With r2SCAN, we obtain for a nearest-neighbor V_Si–Hᵢ pair in α-quartz SiO₂ a transition level ε(+/0) measured from the VBM of 1.46 eV.
With HSE06, we obtain for the point defect Hᵢ in CuAuSe₄ (space group P2₁/m) a transition level ε(+/0) measured from the VBM of 0.47 eV and a transition level ε(+/0) measured down from the CBM of 0.02 eV.
With DD-RSH-CAM, we obtain for C on O's site in Ag2PO3F (space group C2/c) (site 8f at 0.18 0.34 0.32) a transition level ε(+/0) measured from the VBM of 1.34 eV, a transition level ε(+/0) measured down from the CBM of 3.29 eV, a transition level ε(0/−) measured from the VBM of 2.98 eV, a transition level ε(0/−) measured down from the CBM of 1.65 eV, a transition level ε(−/2−) measured from the VBM of 4.09 eV and a transition level ε(−/2−) measured down from the CBM of 0.54 eV.
Calculations on the point defect Hᵢ in AgMg₂InSe₄ (space group Cm) with HSE06 yield a transition level ε(+/0) measured from the VBM of 1.13 eV and a transition level ε(+/0) measured down from the CBM of 0.03 eV.
With HSE06, we obtain for the point defect V_F in KH₄F₅ (space group I4₁/a) (4b position, fractional coordinates 0, 0.25, 0.62) a transition level ε(+/−) measured from the VBM of 7.08 eV and a transition level ε(+/−) measured down from the CBM of 2.87 eV.
With DD-RSH-CAM, we obtain for the point defect Gaᵢ in zinc-blende GaSb (space group F4̄3m) a transition level ε(+/0) measured from the VBM of 0.98 eV and a transition level ε(+/0) measured down from the CBM of 0.00 eV.
With DD-RSH-CAM, we obtain for the point defect Al_Se in MgAl₂Se₄ (space group R3̄m) (remark: further charges may be stable) a transition level ε(−/2−) measured from the VBM of 2.68 eV and a transition level ε(−/2−) measured down from the CBM of 0.01 eV.
With r2SCAN, we obtain for Fe on Ga's site in β-Ga2O3 (space group C2/m) a transition level ε(+/0) measured from the VBM of 0.58 eV and a transition level ε(0/−) measured from the VBM of 3.19 eV. When Ga2O3 (β, C2/m) is measured, the defect level below the conduction band is 0.8 eV (for Fe, deep acceptor, mainly on octahedral Ga(II) site).
Calculations on the point defect Mg_Al in defect chalcopyrite ZnAl₂Te₄ (2b position, fractional coordinates 0, 0, 0.5) with HSE06 yield a transition level ε(0/−) measured from the VBM of 0.09 eV and a transition level ε(0/−) measured down from the CBM of 2.35 eV.
With HSE06, we obtain for the point defect V_N in Si₂N₂O (space group Cmc2₁) (remark: v_N(0) can rearrange into a lower defect; v_N can rearrange into a lower defect) a transition level ε(+/0) measured from the VBM of 3.00 eV, a transition level ε(+/0) measured down from the CBM of 3.61 eV, a transition level ε(0/−) measured from the VBM of 3.61 eV and a transition level ε(0/−) measured down from the CBM of 3.00 eV.
Calculations on Sb on In's site in InAlSb2 (space group I-42d) with r²SCAN+rVV10 with HSE06 band edges (remark: further charges may be stable) yield a transition level ε(2+/+) measured from the VBM of 0.24 eV, a transition level ε(2+/+) measured down from the CBM of 1.08 eV, a transition level ε(+/0) measured from the VBM of 0.66 eV and a transition level ε(+/0) measured down from the CBM of 0.67 eV.
With DD-RSH-CAM, we obtain for the point defect V_Ca in dolomite-type CaSn(BO₃)₂ a transition level ε(3+/+) measured from the VBM of 2.39 eV, a transition level ε(3+/+) measured down from the CBM of 5.59 eV, a transition level ε(+/−) measured from the VBM of 2.64 eV, a transition level ε(+/−) measured down from the CBM of 5.34 eV, a transition level ε(−/2−) measured from the VBM of 2.99 eV and a transition level ε(−/2−) measured down from the CBM of 5.00 eV.
With r²SCAN with HSE06 band edges, we obtain for the point defect C_Ga in RuGa₂ (space group Fddd) (remark: further charges may be stable) a transition level ε(+/−) measured from the VBM of 0.14 eV and a transition level ε(+/−) measured down from the CBM of 0.45 eV.
Calculations on the point defect Al_Zn in Ca₃Cu₂Zn₂As₄ (space group P3̄m1) with HSE06 yield a transition level ε(+/0) measured from the VBM of 0.67 eV and a transition level ε(+/0) measured down from the CBM of 0.00 eV.
Calculations on Cl on O's site in In3PO4 (space group P63) (site 6c at 0.13 0.55 0.62) with r²SCAN with HSE06 band edges yield a transition level ε(+/−) measured from the VBM of 0.47 eV and a transition level ε(+/−) measured down from the CBM of 0.72 eV.
Calculations on the point defect Hf_Zr in orthorhombic-I ZrO₂ (space group Pbca) with HSE06 yield a transition level ε(2+/0) measured from the VBM of 0.79 eV and a transition level ε(2+/0) measured down from the CBM of 4.59 eV.
Calculations on O vacancy in Ta2O5 (space group Cm) (site 2a at 0.32 0 0.16) with HSE06 (remark: further charges may be stable) yield a transition level ε(2+/0) measured from the VBM of 3.88 eV and a transition level ε(2+/0) measured down from the CBM of 0.76 eV.
With HSE06, we obtain for the point defect Siᵢ in X1 phase Y₂SiO₅ a transition level ε(4+/2+) measured from the VBM of 3.31 eV, a transition level ε(4+/2+) measured down from the CBM of 3.21 eV, a transition level ε(2+/2−) measured from the VBM of 4.90 eV, a transition level ε(2+/2−) measured down from the CBM of 1.61 eV, a transition level ε(2−/3−) measured from the VBM of 5.91 eV and a transition level ε(2−/3−) measured down from the CBM of 0.61 eV.
With r²SCAN with HSE06 band edges, we obtain for the point defect V_O in BaAl₂Ge₂O₈ feldspar (8f site, fractional coordinates 0.05, 0.12, 0.99) (remark: further charges may be stable) a transition level ε(2+/0) measured from the VBM of 2.57 eV and a transition level ε(2+/0) measured down from the CBM of 3.35 eV.
With r²SCAN with HSE06 band edges, we obtain for Pm on Sr's site in cubic SrTiO3 (space group Pm-3m) (remark: further charges may be stable; The perfect crystal gains by a distortion that a defect or a carrier set off in another calculation, so it is probably unstable at 0 K, and these numbers are for the undistorted form; 4f levels left out) a transition level ε(+/0) measured from the VBM of 3.34 eV and a transition level ε(+/0) measured down from the CBM of 0.00 eV.
Calculations on the point defect Cl_O in CaAl₂O₄ (space group P2₁/c) (at (0.49, 0.66, 0.56) on a 4e lattice site) with HSE06 yield a transition level ε(+/−) measured from the VBM of 5.34 eV and a transition level ε(+/−) measured down from the CBM of 0.92 eV.
With DD-RSH-CAM, we obtain for the point defect Hᵢ in LaAuO (space group P4/nmm) (remark: The perfect crystal gains by a distortion that a defect or a carrier set off in another calculation, so it is probably unstable at 0 K, and these numbers are for the undistorted form) a transition level ε(+/0) measured from the VBM of 0.36 eV and a transition level ε(+/0) measured down from the CBM of 0.00 eV.
With DD-RSH-CAM, we obtain for Y on Sr's site in SrY2O4 (space group Fd-3m) (remark: further charges may be stable) a transition level ε(+/0) measured from the VBM of 6.63 eV and a transition level ε(+/0) measured down from the CBM of 0.21 eV.
With r²SCAN with HSE06 band edges, we obtain for the point defect Sᵢ in Y₃GaS₆ (space group Cmc2₁) a transition level ε(2+/0) measured from the VBM of 0.80 eV, a transition level ε(2+/0) measured down from the CBM of 2.30 eV, a transition level ε(0/2−) measured from the VBM of 2.25 eV and a transition level ε(0/2−) measured down from the CBM of 0.85 eV.